With DFT-r2SCAN, we obtain for TiVWMo3 in P21/m, No. 11 a width of hyperbolic range of 0.00 eV and a mean interband ε2 from 800 to 2500 nm of 55.

With DFT-r2SCAN, we obtain for SrPtZn11 in C2/m, No. 12 a states at the Fermi level per eV per atom of its element (Sr 4d) of 0.88, a states at the Fermi level per eV per atom of its element (Pt 5d) of 0.28 and a states at the Fermi level per eV per atom of its element (Zn 3d) of 0.008.

With DFT-r2SCAN, we obtain for ZrVIr in Imma, No. 74 an absorption of a small sphere in water (400 to 700 nm) of 10 μm²/μm³ and an absorption of a small sphere in water (700 to 1350 nm) of 3.7 μm²/μm³.

Calculations on CoPt2 in Cmcm, No. 63 with DFT-r2SCAN yield a states at Fermi level with spin-orbit coupling of 0.92 per eV per atom and a cohesive energy with spin-orbit coupling of 5.07 eV/atom.